Compound & Space group & Method & Result \\
\hline
BiNbO₄ & Cc & r²SCAN & modulus of rigidity 45 GPa; Young's modulus E 118 GPa \\
BiLu & P6₃/mmc & r²SCAN+rVV10 & density 10.63 g/cm3; energy relative to the most stable decomposition products 20 meV/atom; energy of cohesion 4.48 eV per atom; DOS at EF 0.12 per eV per atom \\